Simulation summary

- t-Hf<sub>0.5</sub>Zr<sub>0.5</sub>O<sub>2</sub> (space group P42/nmc) with uncompensated vacancies on 1.56% of the O sublattice, polar-phase (001) in-plane lattice, ε<sub>∥</sub> = -2%, this phase in its lowest-energy epitaxial orientation, single quasirandom Hf<sub>16</sub>Zr<sub>16</sub>O<sub>63</sub> supercell: r2SCAN+rVV10 (remark: this method missed its lab check; functionals disagree widely) mean static relative permittivity at constant strain 58.2, out-of-plane static k value at fixed strain (4-fold axis perpendicular to the film plane) 17.5, minimum principal value of the static relative permittivity tensor at fixed strain 17.5, intermediate principal static κ at fixed strain 66.8, highest principal static k value at fixed strain 90.4
- monoclinic (P21/c) HfO2 with N on 3.12% of the anion sites and F on 3.12% of the anion sites, relaxed lattice, Hf<sub>32</sub>O<sub>60</sub>N<sub>2</sub>F<sub>2</sub> simulation cell: r2SCAN+rVV10 mean static relative permittivity at constant strain 17.1, minimum principal value of the static relative permittivity tensor at fixed strain 14.4, intermediate principal static κ at fixed strain 18.0, highest principal static k value at fixed strain 18.9
- tetragonal polymorph of ZrO<sub>2</sub> (P42/nmc) with silicon replacing 6.25% of the host cations, polar-phase (001) in-plane lattice, ε<sub>∥</sub> = -1%, this phase in its lowest-energy epitaxial orientation, single quasirandom Zr<sub>30</sub>Si<sub>2</sub>O<sub>64</sub> supercell: DFT (PBEsol) (remark: the same calculation in r2SCAN+rVV10 missed its lab check; the tetragonal cell is distorted, and is tetragonal only on average) mean static relative permittivity at constant strain 36.0, clamped static out-of-plane κ for a fourfold axis lying in the film plane 41.7, minimum principal value of the static relative permittivity tensor at fixed strain 20.0, intermediate principal static κ at fixed strain 39.1, highest principal static k value at fixed strain 48.8
- polar orthorhombic (Pca21) ZrO2 with Ge on 3.12% of the cation sites and uncompensated vacancies on 3.12% of the O sites, stress-free, one quasi-random Zr31GeO62 cell: DFT (PBEsol) (remark: not checked against measurements) mean static relative permittivity at constant strain 26.8, direction-averaged optical permittivity 5.81, static dielectric constant along the long a axis at fixed strain 22.5, κ along b (static, fixed strain) 29.4, static relative permittivity ε<sub>r</sub> along the polar c-axis at constant strain 28.6
- ferroelectric Pca21-phase ZrO<sub>2</sub> with uncompensated V_O (6.25% of O sites), relaxed lattice, Zr<sub>32</sub>O<sub>60</sub> simulation cell: DFT (LDA) (remark: not checked against measurements) mean static relative permittivity at constant strain 24.7, direction-averaged optical permittivity 6.80, static dielectric constant along the long a axis at fixed strain 22.3, κ along b (static, fixed strain) 26.3, static relative permittivity ε<sub>r</sub> along the polar c-axis at constant strain 25.4
- polar orthorhombic (Pca21) ZrO<sub>2</sub> with Mg on 3.12% of the cation sites and Ta on 6.25% of the cation sites, stress-free, Zr<sub>29</sub>Ta<sub>2</sub>MgO<sub>64</sub> SQS supercell, one configuration: DFT (PBEsol) mean static relative permittivity at constant strain 26.6, static dielectric constant along the long a axis at fixed strain 22.9, κ along b (static, fixed strain) 29.3, static relative permittivity ε<sub>r</sub> along the polar c-axis at constant strain 27.6
- Y-substituted polar orthorhombic HfO<sub>2</sub> with Y on 18.8% of cation sites and 4.69% of the O sites vacant to compensate it, stress-free, Hf<sub>26</sub>Y<sub>6</sub>O<sub>61</sub> SQS supercell, one configuration: hybrid DFT (HSE06) (remark: the polar phase is strongly distorted) mean static relative permittivity at constant strain 24.0, static dielectric constant along the long a axis at fixed strain 20.3, κ along b (static, fixed strain) 23.2, static relative permittivity ε<sub>r</sub> along the polar c-axis at constant strain 28.6
- Mg-doped monoclinic HfO<sub>2</sub> (P21/c) with Mg on 3.12% of cation sites and charge-compensating vacancies on 1.56% of O sites, polar-phase (001) in-plane lattice, ε<sub>∥</sub> = +2%, this phase in its lowest-energy epitaxial orientation, single quasirandom Hf<sub>31</sub>MgO<sub>63</sub> supercell: DFT (PBEsol) (remark: not checked against measurements) mean static relative permittivity at constant strain 17.9, static out-of-plane κ at fixed strain, long and twofold axes in the film plane 20.3, direction-averaged optical permittivity 4.86, minimum principal value of the static relative permittivity tensor at fixed strain 15.1, intermediate principal static κ at fixed strain 18.2, highest principal static k value at fixed strain 20.3
- P42/nmc-phase HfO<sub>2</sub> whose cation sites are 3.12% Ca and whose O sites are 1.56% vacant, the vacancies compensating the dopant, polar-phase (111) in-plane lattice, ε<sub>∥</sub> = +1%, this phase in its lowest-energy epitaxial orientation, single quasirandom Hf<sub>31</sub>CaO<sub>63</sub> supercell: DFT (PBEsol) (remark: the same calculation in r2SCAN+rVV10 missed its lab check; the tetragonal cell is distorted, and is tetragonal only on average) mean static relative permittivity at constant strain 28.0, static permittivity normal to the film at fixed strain, with its fourfold axis at about 55° to the film's normal 26.7, minimum principal value of the static relative permittivity tensor at fixed strain 21.5, intermediate principal static κ at fixed strain 29.4, highest principal static k value at fixed strain 33.2
- HfO<sub>2</sub>:Ti (37.5 cat%) in the monoclinic P21/c phase, stress-free, Hf<sub>20</sub>Ti<sub>12</sub>O<sub>64</sub> SQS supercell, one configuration: r2SCAN+rVV10 mean static relative permittivity at constant strain 23.5, minimum principal value of the static relative permittivity tensor at fixed strain 17.2, intermediate principal static κ at fixed strain 24.0, highest principal static k value at fixed strain 29.3
- tetragonal polymorph of ZrO<sub>2</sub> (P42/nmc) with carbon replacing 3.12% of the host cations, stress-free, Zr<sub>31</sub>CO<sub>64</sub> SQS supercell, one configuration: r2SCAN+rVV10 (remark: this method missed its lab check; the cell is held, and may deform if free) mean static relative permittivity at constant strain 45.3, minimum principal value of the static relative permittivity tensor at fixed strain 20.6, intermediate principal static κ at fixed strain 49.1, highest principal static k value at fixed strain 66.3
- perovskite-structured LaScO<sub>3</sub>, single-domain (111) film, +2% epitaxial strain, P21/c phase, pseudocubic setting a ≤ b ≤ c, T = 0 K, fixed strain: r2SCAN+rVV10 with PBEsol's Born charges and ε∞ (remark: not checked against measurements) mean static dielectric constant ε<sub>0</sub> 32.0, static out-of-plane permittivity 30.9, static k-value in the a direction 31.4, static dielectric constant along b 31.4, static ε<sub>r</sub> along c 33.2
- tetragonal HfO<sub>2</sub> in P42/nmc with Ce on 12.5% of cation sites, dopants filling adjacent cation planes in sequence, normal to c of the polar phase, relaxed lattice, Hf<sub>28</sub>Ce<sub>4</sub>O<sub>64</sub> simulation cell: hybrid DFT (HSE06) (remark: the same calculation in r2SCAN+rVV10 missed its lab check; the tetragonal cell is distorted, and is tetragonal only on average) mean static relative permittivity at constant strain 30.7, minimum principal value of the static relative permittivity tensor at fixed strain 26.2, intermediate principal static κ at fixed strain 30.6, highest principal static k value at fixed strain 35.3
- Sc-doped monoclinic HfO<sub>2</sub> (P21/c) with Sc on 6.25% of cation sites and charge-compensating vacancies on 1.56% of O sites, polar-phase (001) in-plane lattice, ε<sub>∥</sub> = +3%, this phase in its lowest-energy epitaxial orientation, single quasirandom Hf<sub>30</sub>Sc<sub>2</sub>O<sub>63</sub> supercell: DFT (PBEsol) (remark: not checked against measurements) mean static relative permittivity at constant strain 18.5, static out-of-plane κ at fixed strain, long and twofold axes in the film plane 20.2, direction-averaged optical permittivity 4.90, minimum principal value of the static relative permittivity tensor at fixed strain 16.0, intermediate principal static κ at fixed strain 19.2, highest principal static k value at fixed strain 20.3
- polar orthorhombic (Pca21) ZrO2 with uncompensated vacancies on 3.12% of the O sites, (001) film at -2% biaxial strain, Zr32O62 cell: DFT (PBEsol) (remark: not checked against measurements) mean static relative permittivity at constant strain 24.7, static dielectric constant normal to the film at fixed strain 26.4, direction-averaged optical permittivity 6.08, static dielectric constant along the long a axis at fixed strain 21.7, κ along b (static, fixed strain) 26.2, static relative permittivity ε<sub>r</sub> along the polar c-axis at constant strain 26.4
- tetragonal (P42/nmc) Hf0.5Zr0.5O2 with Ti on 6.25% of the cation sites, clamped to the polar phase's (001) plane at -2% biaxial strain, in its own lowest orientation, one quasi-random Hf15Zr15Ti2O64 cell: DFT (PBEsol) (remark: the same calculation in r2SCAN+rVV10 missed its lab check; functionals disagree widely) mean static relative permittivity at constant strain 47.6, clamped static out-of-plane κ for a fourfold axis lying in the film plane 66.4, minimum principal value of the static relative permittivity tensor at fixed strain 20.1, intermediate principal static κ at fixed strain 52.1, highest principal static k value at fixed strain 70.5
- P21/c-phase Hf<sub>0.5</sub>Zr<sub>0.5</sub>O<sub>2</sub> with 12.5% of cation sites Y, 6.25% of cation sites Ge and 3.12% of O sites vacant to compensate charge, stress-free, Hf<sub>13</sub>Zr<sub>13</sub>Y<sub>4</sub>Ge<sub>2</sub>O<sub>62</sub> SQS supercell, one configuration: hybrid DFT (HSE06) mean static relative permittivity at constant strain 17.6, minimum principal value of the static relative permittivity tensor at fixed strain 15.4, intermediate principal static κ at fixed strain 18.1, highest principal static k value at fixed strain 19.5
- P21/c monoclinic phase of Hf<sub>0.5</sub>Zr<sub>0.5</sub>O<sub>2</sub> with Y dopants on 12.5% of cation sites and Nb co-dopants on 12.5%, stress-free, Hf<sub>12</sub>Zr<sub>12</sub>Y<sub>4</sub>Nb<sub>4</sub>O<sub>64</sub> SQS supercell, one configuration: r2SCAN+rVV10 mean static relative permittivity at constant strain 20.2, minimum principal value of the static relative permittivity tensor at fixed strain 16.2, intermediate principal static κ at fixed strain 21.3, highest principal static k value at fixed strain 23.2
- P42/nmc-phase Hf<sub>0.5</sub>Zr<sub>0.5</sub>O<sub>2</sub> whose cation sites are 3.12% Ca and whose O sites are 1.56% vacant, the vacancies compensating the dopant, polar-phase (111) in-plane lattice, ε<sub>∥</sub> = 0%, this phase in its lowest-energy epitaxial orientation, single quasirandom Zr<sub>16</sub>Hf<sub>15</sub>CaO<sub>63</sub> supercell: DFT (PBEsol) (remark: the same calculation in r2SCAN+rVV10 missed its lab check; functionals disagree widely) mean static relative permittivity at constant strain 63.4, static permittivity normal to the film at fixed strain, with its fourfold axis at about 55° to the film's normal 77.6, minimum principal value of the static relative permittivity tensor at fixed strain 20.7, intermediate principal static κ at fixed strain 64.4, highest principal static k value at fixed strain 105.0
- Ba-substituted polar orthorhombic HfO<sub>2</sub> with Ba on 6.25% of cation sites and 3.12% of the O sites vacant to compensate it, stress-free, Hf<sub>30</sub>Ba<sub>2</sub>O<sub>62</sub> SQS supercell, one configuration: DFT (PBEsol) mean static relative permittivity at constant strain 23.0, static dielectric constant along the long a axis at fixed strain 21.4, κ along b (static, fixed strain) 23.5, static relative permittivity ε<sub>r</sub> along the polar c-axis at constant strain 24.3
- r-TiO<sub>2</sub> (rutile phase), (100) film at -3% biaxial strain, space group Pnnm, the ideal rutile cell's axes, single domain at 0 K and fixed strain: r2SCAN+rVV10 with PBEsol's Born charges and ε∞ (remark: this method missed its lab check; undoped rutile TiO2 comes out much too soft) mean static dielectric constant ε<sub>0</sub> 153, static out-of-plane permittivity 194, static k-value in the a direction 194, static dielectric constant along b 103, static ε<sub>r</sub> along c 162
- anatase TiO2 with 1 Sr for Ti and 2 Ta for Ti in 8 formula units, lowest arrangement found, stress-free, space group P1, the ideal anatase cell's axes a ≤ b, single domain at 0 K and fixed strain: r2SCAN+rVV10 with PBEsol's Born charges and ε∞ (remark: this method missed its lab check; the cell is polar, so this may be a frozen ferroelectric's response) mean static dielectric constant ε<sub>0</sub> 38.2, static k-value in the a direction 32.7, static dielectric constant along b 57.8, static ε<sub>r</sub> along c 24.0
- Er-substituted polar orthorhombic Hf<sub>0.5</sub>Zr<sub>0.5</sub>O<sub>2</sub> with Er on 6.25% of cation sites and 1.56% of the O sites vacant to compensate it, (111) layer biaxially strained by +2%, one Hf<sub>15</sub>Zr<sub>15</sub>Er<sub>2</sub>O<sub>63</sub> quasirandom cell, no configurational averaging: DFT (r2SCAN) (remark: not checked against measurements) mean static relative permittivity at constant strain 27.2, static dielectric constant normal to the film at fixed strain 25.5, direction-averaged optical permittivity 4.79, static dielectric constant along the long a axis at fixed strain 21.6, κ along b (static, fixed strain) 28.6, static relative permittivity ε<sub>r</sub> along the polar c-axis at constant strain 31.5
- Sc+V co-substituted ZrO<sub>2</sub> with the tetragonal P42/nmc structure (cation-site fractions: 3.12% Sc, 3.12% V), stress-free, Zr<sub>30</sub>ScVO<sub>64</sub> SQS supercell, one configuration: DFT (r2SCAN) (remark: the same calculation in r2SCAN+rVV10 missed its lab check) mean static relative permittivity at constant strain 48.1, minimum principal value of the static relative permittivity tensor at fixed strain 19.8, intermediate principal static κ at fixed strain 61.0, highest principal static k value at fixed strain 63.6
- P42/nmc-phase ZrO<sub>2</sub> whose cation sites are 6.25% Gd and whose O sites are 1.56% vacant, the vacancies compensating the dopant, polar-phase (001) in-plane lattice, ε<sub>∥</sub> = -3%, this phase in its lowest-energy epitaxial orientation, single quasirandom Zr<sub>30</sub>Gd<sub>2</sub>O<sub>63</sub> supercell: DFT (PBEsol) (remark: the same calculation in r2SCAN+rVV10 missed its lab check) mean static relative permittivity at constant strain 36.0, out-of-plane static k value at fixed strain (4-fold axis perpendicular to the film plane) 22.1, minimum principal value of the static relative permittivity tensor at fixed strain 22.1, intermediate principal static κ at fixed strain 42.2, highest principal static k value at fixed strain 43.8
- tetragonal polymorph of ZrO<sub>2</sub> (P42/nmc) with cerium replacing 6.25% of the host cations, polar-phase (111) in-plane lattice, ε<sub>∥</sub> = 0%, this phase in its lowest-energy epitaxial orientation, single quasirandom Zr<sub>30</sub>Ce<sub>2</sub>O<sub>64</sub> supercell: DFT (PBEsol) (remark: the same calculation in r2SCAN+rVV10 missed its lab check) mean static relative permittivity at constant strain 50.5, static permittivity normal to the film at fixed strain, with its fourfold axis at about 55° to the film's normal 50.1, minimum principal value of the static relative permittivity tensor at fixed strain 20.9, intermediate principal static κ at fixed strain 63.8, highest principal static k value at fixed strain 66.8
- Lu-doped monoclinic Hf<sub>0.5</sub>Zr<sub>0.5</sub>O<sub>2</sub> (P21/c) with Lu on 6.25% of cation sites and charge-compensating vacancies on 1.56% of O sites, polar-phase (111) in-plane lattice, ε<sub>∥</sub> = +2%, this phase in its lowest-energy epitaxial orientation, single quasirandom Hf<sub>15</sub>Zr<sub>15</sub>Lu<sub>2</sub>O<sub>63</sub> supercell: r2SCAN+rVV10 (remark: not checked against measurements) mean static relative permittivity at constant strain 19.3, clamped out-of-plane static dielectric constant, long axis tilted ~55° and 2-fold axis ~55° from the film normal, the normal lying within the obtuse angle 19.8, direction-averaged optical permittivity 4.80, minimum principal value of the static relative permittivity tensor at fixed strain 16.6, intermediate principal static κ at fixed strain 20.2, highest principal static k value at fixed strain 21.2
- Pb-doped monoclinic Hf<sub>0.5</sub>Zr<sub>0.5</sub>O<sub>2</sub> (P21/c) with Pb on 3.12% of cation sites and charge-compensating vacancies on 1.56% of O sites, stress-free, Zr<sub>16</sub>Hf<sub>15</sub>PbO<sub>63</sub> SQS supercell, one configuration: DFT (r2SCAN) mean static relative permittivity at constant strain 19.5, minimum principal value of the static relative permittivity tensor at fixed strain 16.3, intermediate principal static κ at fixed strain 20.6, highest principal static k value at fixed strain 21.6
- perovskite-structured SrSnO<sub>3</sub>, (110) thin film at a biaxial misfit strain of -2%, Pnma symmetry, a ≤ b in pseudocubic notation, single-domain state at 0 K, mechanically clamped: DFT (LDA) (remark: not checked against measurements) mean static dielectric constant ε<sub>0</sub> 14.3, static out-of-plane permittivity 15.4, static k-value in the a direction 14.5, static dielectric constant along b 14.5, static ε<sub>r</sub> along c 13.9
- polar orthorhombic (Pca21) ZrO2 with Ga on 6.25% of the cation sites, Sc on 6.25% of the cation sites and compensating vacancies on 3.12% of the O sites, stress-free, one quasi-random Zr28Ga2Sc2O62 cell: DFT (LDA) (remark: the polar phase is strongly distorted; linear only in small fields) mean static relative permittivity at constant strain 42.6, static dielectric constant along the long a axis at fixed strain 21.2, κ along b (static, fixed strain) 31.2, static relative permittivity ε<sub>r</sub> along the polar c-axis at constant strain 75.4
- polar orthorhombic (Pca21) HfO2 with Sc on 6.25% of the cation sites and F on 3.12% of the anion sites, stress-free, one quasi-random Hf30Sc2O62F2 cell: r2SCAN+rVV10 mean static relative permittivity at constant strain 20.5, static dielectric constant along the long a axis at fixed strain 18.4, κ along b (static, fixed strain) 21.8, static relative permittivity ε<sub>r</sub> along the polar c-axis at constant strain 21.3
- Y+W co-substituted Hf<sub>0.5</sub>Zr<sub>0.5</sub>O<sub>2</sub> with the tetragonal P42/nmc structure (cation-site fractions: 12.5% Y, 6.25% W), stress-free, Hf<sub>13</sub>Zr<sub>13</sub>Y<sub>4</sub>W<sub>2</sub>O<sub>64</sub> SQS supercell, one configuration: hybrid DFT (HSE06) (remark: the same calculation in r2SCAN+rVV10 missed its lab check; the tetragonal cell is distorted, and is tetragonal only on average) mean static relative permittivity at constant strain 37.8, minimum principal value of the static relative permittivity tensor at fixed strain 20.8, intermediate principal static κ at fixed strain 36.2, highest principal static k value at fixed strain 56.5